crystal & symmetry & case & experiment & functional & remark & result \\
\hline
CaNiGeSi2 & I4mm & - & - & HISS & - & volume 16 A^3/atom \\
AuCrS2 & R-3m & (10-10) in-plane biaxial strain of -2% & - & r2SCAN+rVV10 & - & largest local magnetic moment (spin contribution) 2.851 Bohr magnetons \\
ScHf3Zr2 & P-62m & - & - & MS2 & - & D(E) averaged from about 0.2 eV below to about 0.2 eV above EF 0.647 states/eV per atom \\
VPt5 & Cmmm & - & - & MS-B86bl & doubtful: it includes the strain energy of another functional's geometry & ΔHf -0.4 eV per atom \\
Mn2FeCoHfZrSi4 & P2 & - & - & WC & - & magnetic moment 0.6 μ_B/atom \\
Ga2AlBP4 & Amm2 & uniaxially strained by -3% along [010] & - & DFT-r2SCAN & - & min. optical phonon freq. at Γ (imag. as negative) 86.01 cm^-1 \\
rhombohedral barium titanate & - & (10-10) in-plane biaxial strain of +1% & - & DFT-PBEsol & - & total energy per atom referenced to zero strain 1.498 meV atom⁻¹; direction-averaged in-plane stress σip (positive for tension) 2.120 GPa \\
HgMg2SSe2 & P3m1 & - & - & DFT-PBEsol & - & compression modulus 51 GPa \\
TiNb2Cr & P4/mmm & - & - & DFT-HSE06 & doubtful: the cell is unstable against strain in DFT & elastic constant C44 39.98 GPa; Poisson's ratio (Hill) 0.359; speed of sound (longitudinal, polycrystalline) 5.682 km/s; isotropic aggregate VS 2.666 km/s; Debye temperature derived from elastic moduli 354.2 K \\
Al2GaP3 & R3 & - & - & DFT-r2SCAN & - & ρ_calc 2.928 g/cc; mean distance to the closest neighbouring atom 2.366 Å; length of lattice vector a 6.684 Å; c lattice constant 19.05 Å; average distance from the Al site to its 4 nearest neighbors 2.369 Å \\
yttrium orthoaluminate (YAlO3) & Pnma & - & a = 3.68 Å (perovskite, pseudocubic one-formula cell, on the paper's own axes), density = 5.37 g/cm³ (298 K, Ce-activated) & DFT-r2SCAN & - & length of lattice vector a 5.326 Å; b-axis length 7.378 Å; c lattice constant 5.180 Å; ρ_calc 5.348 g/cc; mean distance to the closest neighbouring atom 1.972 Å \\
ZrNiCuSi2 & I-4m2 & - & - & DFT-r2SCAN & - & ΔHf -0.7 eV per atom \\
Ba2IrO4 & I4/mmm & - & - & PET-OMat-S (machine-learned potential) & - & min. optical phonon freq. at Γ (imag. as negative) 92.54 cm^-1 \\
Cs2Ag2SeTe & P4mm & - & - & mBJ & - & calculated band-gap energy 2.0 eV \\
Ir2CuZn & P4mm & - & - & PET-OMAD-S (machine-learned potential) & - & volume 13 A^3/atom \\
chalcopyrite cadmium silicon phosphide & - & (100) in-plane biaxial strain of +2% & unstrained CdSiP2 (chalcopyrite, I-42d): density = 4 g/cm³; unstrained CdSiP2 (tetragonal, I-42d): a = 5.678, c = 10.423 Å & DFT-r2SCAN & - & c lattice constant 10.69 Å; ρ_calc 3.880 g/cc; mean distance to the closest neighbouring atom 2.347 Å; minimum first-shell distance around Cd 2.578 Å; maximum distance from Cd to its first-shell neighbors 2.584 Å; lattice strain perpendicular to the (100) planes -1.981 % \\
delafossite silver indium oxide & R-3m & uniaxially strained by +2.4% along [1-100] & unstrained AgInO2 (α, delafossite, R-3m): band gap = 1.92 eV & GW (G₀W₀@r2SCAN) & - & calculated band-gap energy 1.7 eV \\
Sr2MnO3 & Immm & - & - & DFT (LDA) & - & magnetic moment 0.6 μ_B/atom \\
AlSeCl7 & P1 & - & - & r2SCAN0 & - & calculated min. direct gap 5.053 eV \\
Zr2GaN & P63/mmc & - & - & DFT-r2SCAN & - & room-temperature resistivity 29 μΩ cm \\
CaYIr4 & F-43m & (001) in-plane biaxial strain of +3% & - & DFT-PBEsol & - & ρ_calc 13.82 g/cc; mean distance to the closest neighbouring atom 2.777 Å; minimum first-shell distance around Ca 3.041 Å; maximum distance from Ca to its first-shell neighbors 3.275 Å; lattice strain perpendicular to the (001) planes -3.128 % \\
NaAlHfPbO6 & R3 & - & - & DFT-PBEsol & - & ω_max(Γ) of the simulation cell 714.3 cm^-1; ΔE_mix vs. R3 NaAlPb2O6 and R3 NaAlHf2O6 9.091 meV atom⁻¹ \\
Ba3InO & Pm-3m & - & - & DFT-r2SCAN & - & Poisson's ratio (Hill) 0.303; speed of sound (longitudinal, polycrystalline) 3.227 km/s; isotropic aggregate VS 1.714 km/s; Debye temperature derived from elastic moduli 177.2 K \\
Ir2Ni4In2BC & I4/mmm & - & - & PBEsol+SOC & - & D(E) averaged from about 0.2 eV below to about 0.2 eV above EF 0.559 states/eV per atom \\
KCdF2Br & P4/mmm & - & - & DFT-PBEsol & - & hole conductivity effective mass (directional harmonic mean) 0.636 m0 \\
Sc2In2Y3N7 & R3m & - & - & PET-OMat-S (machine-learned potential) & without LO-TO splitting & ω_max(Γ) 576 cm^-1 \\
CaPdAuZn & R3m & - & - & SOGGA & - & D(E) averaged from about 0.2 eV below to about 0.2 eV above EF 0.362 states/eV per atom; avg. Fermi velocity vF 8.073 10⁵ m/s \\
Sr4As2ClBr & P2/m & - & - & PET-MAD-S 1.6 (machine-learned potential) & - & ΔHf -1.9 eV per atom \\
Pt4ZnGa3Ge4 & P-43m & - & - & DFT-HSE06 & - & D(E) averaged from about 0.4 eV below to about 0.4 eV above EF 0.280 states/eV per atom \\
ordered Cd0.75Zn0.25Se0.75Te0.25 & P3m1 & - & - & DFT-r2SCAN & - & ΔHf -0.7 eV per atom \\
La3AsP & C2/m & - & - & DFT-HSE06 & - & volume 33 A^3/atom \\
Sr2PdCu & R3m & (11-20) in-plane biaxial strain of -2% & - & DFT-PBEsol & - & calculated band-gap energy 0.0 eV \\